Computed values

Ge3Ir2Lu3 (Cmcm, orthorhombic), crystal structure from r²SCAN, cell edges a, b, c in order of increasing length by HSE06 → areal ballistic conductance for transport normal to the (001) plane 0.247 ×10¹⁵ S/m², areal ballistic conductance for transport normal to the (100) plane 0.361 ×10¹⁵ S/m², areal ballistic conductance for transport normal to the (010) plane 0.229 ×10¹⁵ S/m², areal ballistic conductance for transport normal to the (110) plane 0.351 ×10¹⁵ S/m², areal ballistic conductance for transport normal to the (101) plane 0.357 ×10¹⁵ S/m², areal ballistic conductance for transport normal to the (011) plane 0.229 ×10¹⁵ S/m²
adlayer of EtCp on Ir(211), slab cell with a surface area of 1.82 nm² by RPBE//rev-vdW-DF2 (remark: not checked against measurements) → adlayer formation energy per adsorbate at 0.5/nm², with gaseous CH4 and H2 as reference states 6.49 eV, adlayer formation energy per adsorbate at 1.1/nm², with gaseous CH4 and H2 as reference states 6.55 eV, adlayer formation energy per adsorbate at 1.6/nm², with gaseous CH4 and H2 as reference states 6.76 eV, adlayer formation energy per adsorbate at 2.2/nm², with gaseous CH4 and H2 as reference states 6.87 eV, adlayer formation energy per adsorbate at 2.7/nm², with gaseous CH4 and H2 as reference states 7.51 eV, adlayer formation energy per adsorbate at 3.3/nm², with gaseous CH4 and H2 as reference states 7.99 eV
Si(100)-(2×1), with one Cl on each dimer atom, reaction Cl* + SiH3Me → H* + SiH2MeCl (SiH3Me = methylsilane), 1.18 nm² cell by optB88-vdW//r2SCAN+rVV10 (remark: not checked against measurements) → ΔE, separated reactants → adsorbed products -0.15 eV, overall energy change of reaction from isolated reactants to isolated products -0.07 eV
non-crystalline Si3N4 functionalized with NH2 at 4.3 groups/nm² and NH at 4.3 groups/nm², surface N atom (bonded to Si, and to Mo of the adsorbate; 0.6 Å below the adsorbate-free surface's top heavy atom) beside reacted MoF6 (split into F5Mo (on N) and F (on Si)), surface concentration Γ = 0.86 nm⁻² by PBEsol ΔSCF on r2SCAN+rVV10 geometries (remark: its lab check passed, but had no case like this; one small patch, and a learned potential made the glass; the surface is metastable, as it has a lower form; other products may be lower; less sure, as electrons probably drifted into a level that the hole pulls down) → nitrogen 1s ionisation energy referred to the adsorbate-free surface's vacuum level after calibration against a single measured line 401.50 eV, binding energy offset of the nitrogen 1s photoemission peak from the substrate's own peak 0.34 eV
isolated Cu adatom on Ta(110) whose top layer contains Ru at a fraction of 1/4 by transition-state theory on PBEsol with r2SCAN+rVV10's prefactor (remark: not checked against measurements; the added element's arrangement is assumed) → Γ_hop per path in the easiest direction at 25 °C 4800 s⁻¹, Γ_hop per path in the easiest direction at 100 °C 250000 s⁻¹, Γ_hop per path in the easiest direction at 250 °C 2.3e+07 s⁻¹, Γ_hop per path in the easiest direction at 400 °C 2.8e+08 s⁻¹
180° domain wall on (010) in polar orthorhombic (Pca21) ZrO2, with the tetragonal pattern reversed and the polar layers in register, which is locally Pbca, strained across the polar axis by -1.5% along a and 0% along b by HSE06 on r2SCAN+rVV10 geometries (remark: not checked against measurements) → calculated energy gap (of a single domain, on the supercell's k-mesh) 5.56 eV, calculated energy gap (with the walls, on the supercell's k-mesh) 5.49 eV, valence band edge relative to the single-domain value -0.01 eV, ΔE_CBM (vs. single domain) -0.08 eV
germanium, Ta substitutional, net spin moment: 1 μB for charge 0, 2 μB for charge -1 by r2SCAN (remark: such barriers missed their lab check, and real ones can be far lower) → classical barrier to electron trapping by the defect in charge state 0, from configuration-coordinate curves 0.71 eV, Marcus barrier for electron capture in charge state 0 0.69 eV, ΔE_b for h⁺ capture (Marcus), initial charge state -1 0.11 eV
gaseous diethylzinc (ZnEt2), Zn atom (bonded to 2 C), single molecule in vacuum by RPBE ΔSCF on r2SCAN+rVV10 geometries (remark: its lab check passed, but lacked some of these elements) → core-level Zn 2p3/2 binding-energy shift (relative to Zn bonded to 2 C in gaseous ZnMe2) -0.28 eV
2H-tungsten disulphide (P63/mmc, hexagonal), substitutional Li on the W site by HSE06 (remark: a less sure level) → ε(0/-) − E_v 0.21 eV, E_c − ε(0/-) 1.38 eV, ε(-/2-) − E_v 1.00 eV, E_c − ε(-/2-) 0.59 eV
zinc-blende GeSi (F-43m, cubic), vacancy–F defect pair (V_Ge–F_i), chemically ordered alloy, total spin moment of 0 μ_B in the +1 charge state and 1 μ_B in the 0 charge state by HSE06 (remark: the same atoms are lower as another defect; one charge is never the lowest (negative U); such energies were too low in their lab check) → E_em for electron capture at q = +1 (vertical, if radiative) 0.79 eV, E_opt (vertical), hole photoionization to the valence band from charge +1 0.31 eV
TiGe2 (Fddd), slip by [010] on (001), between atomic planes 2.19 Å apart, axes b < a < c by r2SCAN → modulus of the Burgers vector for this slip 5.033 Å
low-cristobalite SiO2(101) carrying 4.9 single silanol (≡Si–OH) sites per nm², etch step (*O)3SiF + PF5(g) → (*O)2SiF2 + *OPF4 (PF5 breaking the Si-O back bond), A_cell = 1.63 nm² by HSE06-D3(BJ)//r2SCAN+rVV10 with a ωB97M-V cluster correction (remark: not checked against measurements) → E_ads = E(surface + reactant) − E(surface) − E(reactant) -0.29 eV, energy of reaction (infinitely separated reactants to product) 0.51 eV
amorphous InGaZnO_x (In/Ga/Zn molar ratio 2/1/2), O atom (of a hydroxyl; neighbours Ga at 1.96 Å (which has 5 O), In at 2.25 Å (6 O), In at 2.43 Å (5 O); H at 0.991 Å; 0.99 Å from the defect) at interstitial H (charge -1; as a hydroxyl; nearest metals Ga at 2.3 Å, In at 2.4 Å, In at 2.6 Å, Zn at 2.7 Å and In at 2.9 Å) by LAK on r2SCAN geometries (remark: such values missed their lab check; a learned potential made the glass; metals trap two of the electrons, and in HSE06 such forms are almost never as stable as charge +1) → C_Q(¹⁷O) -5.18 MHz, electric-field-gradient (EFG) asymmetry η 0.62
amorphous InGaZnO_x (In/Ga/Zn molar ratio 4/2/3), Zn atom (bonded to 4 O at 1.91 to 2.00 Å), melt-quench model no. 4, without defects by LAK on r2SCAN geometries (remark: such values missed their lab check; a learned potential made the glass) → C_Q (e²qQ/h) of ⁶⁷Zn -17.9 MHz
Si-terminated hexagonal MoSi2(10-11) with adsorbed CH3F by rev-vdW-DF2 (remark: this method missed its lab check) → binding energy to the surface (negative if bound) -0.24 eV, E_f [CH4(g)/HF(g)/H2(g) reference] 0.87 eV
bare Mo(110) versus α-cristobalite SiO2(101) with 4.9 NH2 per nm², initial uptake of MoCl5 after the inhibitor (dimethylamino)trimethylsilane (100 Pa; a layer with a one-molecule gap in each cell wherever it stays), precursor partial pressure 10 Pa by transition-state theory on r2SCAN+rVV10 (no better than guessing on published processes) (remark: this method missed its lab check on sticking probabilities; first steps on ideal surfaces, not a film's selectivity; the slab has a lower form; this approach missed its lab check on selectivity; uptake on Mo(110) may be too high) → log10 of the uptake rate on Mo(110) over that on aminated cristobalite (250 °C) 0.0, log10 of the uptake rate on Mo(110) over that on aminated cristobalite (400 °C) 0.0, log10 of the uptake rate on Mo(110) over that on aminated cristobalite (550 °C) 0.1
the reaction Al(iPr-amd)(CH3)2* → Al(iPr-amd)(CH3)* + CH3* on Al/Co-terminated CoAl(110), iPr-amd: N,N'-diisopropylacetamidinate by rev-vdW-DF2 → TS Al···C distance (bond cleavage) 2.45 Å, absolute value of the transition-state imaginary frequency, frozen slab 14 cm-1, q_ads(TS), net Bader charge -0.12 e, zero-point energy correction to the forward activation energy -0.01 eV
amorphous Al2O3 surface at a coverage of 7.2 OH per nm², C atom (bonded to 2 H, N and C) of intact adsorbed BuNH2, surface concentration Γ = 0.90 nm⁻² by r2SCAN ΔSCF on r2SCAN+rVV10 geometries (remark: not checked against measurements; one small patch, and a learned potential made the glass; the surface is metastable, as it has a lower form) → core-level C 1s binding-energy shift (relative to C bonded to 2 H, N and C in gaseous BuNH2) 0.44 eV, initial-state part of the C 1s shift (relative to C bonded to 2 H, N and C in gaseous BuNH2) 1.39 eV, final-state (screening) part of the C 1s shift (relative to C bonded to 2 H, N and C in gaseous BuNH2) -0.95 eV
the aqueous equilibrium [Ru(SO4)(H2O)5]⁺ + SO4²⁻ ⇌ [Ru(SO4)2(H2O)4]⁻ + H2O, ligand, in any protonation state: sulfate by PBE0-D3(BJ)/SMD//B3LYP-D4 with no outer waters (remark: the same calculation in ωB97M-V/SMD missed its lab check; the method's mean absolute error on like measurements is 8.8 log units) → binding constant expressed as log10 K at 25 °C 15.5
the second transition state in the aqueous cleavage of the Si-O bond of Si(OH)3-OSi(OH)3 (a cluster model of SiO2) by HF with H3O⁺, 3 further explicit waters, etchant at 1 mol/L, its parts already together, associative path; at this point: 2 H transfers by B3LYP-D4/C-PCM → d(Si–O) for the bond to the leaving group 1.673 Å, imaginary frequency (absolute value) 542 cm-1
gaseous V(NMe2)2, name: bis(dimethylamido)vanadium by ωB97M-V//ωB97X-D3(BJ) → ground-state spin multiplicity (2S + 1) 4
monoclinic (P21/c) ZrO2 with Ga on 6.25% of the cation sites and compensating vacancies on 1.56% of the O sites, clamped to the polar phase's (001) plane at 0% biaxial strain, in its own lowest orientation, one quasi-random Zr30Ga2O63 cell by LDA (remark: not checked against measurements) → ⟨ε^S⟩, static relative permittivity 19.4, clamped out-of-plane static dielectric constant with the long axis normal to the film and the 2-fold axis in-plane 16.5, orientationally averaged ε_∞ 5.25, minimum principal value of the static relative permittivity tensor at fixed strain 16.2, intermediate principal clamped static permittivity ε^S 20.7, largest principal low-frequency dielectric constant, clamped (fixed strain) 21.4
gaseous VI4, name: vanadium tetraiodide by ωB97X-D3(BJ) → stockholder (Hirshfeld) charge on V 0.11 e, per-atom I Hirshfeld charge -0.03 e, Hirshfeld N_α − N_β for the V atom 1.07, Hirshfeld spin population per I atom -0.02
bare Cu(111) slab, MoO2Cl2 adsorbed on a full inhibitor layer of acetic acid (bound by AcOH → C2H3O2* + ½ H2; 6.7 per nm²), in-plane cell area 1.48 nm² by rev-vdW-DF2//r2SCAN+rVV10 (remark: not checked against measurements) → non-dissociative adsorption energy (negative if bound) -0.44 eV
Ge dangling bond (backed by three O) with P in place of the Ge near the interface of nitrided GeO2 on Ge(001), in the amorphous GeO2, 5.1 Å away from interface 1 by HSE06 (remark: one site in one model; shallow levels aren't counted) → stable charge state throughout the Ge band gap 0.00 e
the gas-phase reaction BMe2(NEtMe) → BMe2(NHMe) + C2H4 by ωB97M-V//PBE0-D3(BJ) (remark: not checked against measurements) → reaction enthalpy ΔH_r at T = 298 K 73.4 kJ/mol, reaction Gibbs free energy at 298 K and 1 bar 25 kJ/mol, reaction Gibbs free energy at 500 K and 1 bar -8 kJ/mol, reaction Gibbs free energy at 700 K and 1 bar -42 kJ/mol
CaGa (Cmcm), r2SCAN structure, axes a < c < b by HSE06 (remark: the lattice has imaginary phonons at 295 K in one or more functionals) → areal ballistic conductance for transport normal to the (001) plane 0.283 ×10¹⁵ S/m², areal ballistic conductance for transport normal to the (100) plane 0.608 ×10¹⁵ S/m², areal ballistic conductance for transport normal to the (010) plane 0.212 ×10¹⁵ S/m², areal ballistic conductance for transport normal to the (110) plane 0.585 ×10¹⁵ S/m², areal ballistic conductance for transport normal to the (101) plane 0.482 ×10¹⁵ S/m², areal ballistic conductance for transport normal to the (011) plane 0.297 ×10¹⁵ S/m²
gas-phase reaction GaMe3 + H2S → GaMe2(SH) + CH4 by PBE0-D3(BJ) (remark: not checked against measurements; the barrier from the reactants' complex may be much higher) → Δ‡H (one step, 298 K, from separated reactants) 30.0 kJ/mol, ΔS_act at 298 K, 1 bar (one step, reactants at infinite separation) -150 J/(mol K)
Ge-doped polar orthorhombic ZrO2 (Pca2₁) with Ge on 6.25% of cation sites, biaxially strained (-1%) (001) film, one Zr30Ge2O64 special quasi-random supercell, monodomain state, direction 1 the long axis and direction 3 the polar axis, with P measured from fluorite by r2SCAN+rVV10 (remark: not checked against measurements) → substrate-clamped piezoelectric constant d33,f in the out-of-plane direction -4.09 pm/V
supported Pt_3 cluster on bare AlN(10-10), lowest-energy geometry found, no chemical reaction with the support by PBEsol (remark: the same calculation in r2SCAN+rVV10 missed its lab check; the program warned about an electronic state) → E_b/n relative to isolated gas-phase atoms (positive = bound) 5.04 eV
amorphous InGaZnO_x (In/Ga/Zn molar ratio 2/1/1), Zn atom (bonded to 4 O; 2.69 Å from the defect) at interstitial H (charge -1; as H on metal; nearest metals Ga at 1.8 Å, In at 2.1 Å, Zn at 2.6 Å, Zn at 2.7 Å and In at 3.0 Å) by r2SCAN (remark: not checked against measurements; a learned potential made the glass; usually not the lowest form at this charge; without the cell's charged background, about 0.2 eV higher per unit of positive charge; with the core hole its sign may differ) → initial-state ΔBE(Zn 1s) vs. the Zn mean in the defect-free film 0.26 eV, initial-state contribution to the Zn 1s binding energy shift, referenced to the same atom with no defect present 0.02 eV
SiI2CH3* → SiICH3* + I* on Mo(110) by RPBE//rev-vdW-DF2 (remark: the saddle is mainly another motion than the bond's breaking; a reactant or product has no intact minimum; further bonds break past the saddle) → energy barrier for the surface reaction from the adsorbed initial state 0.11 eV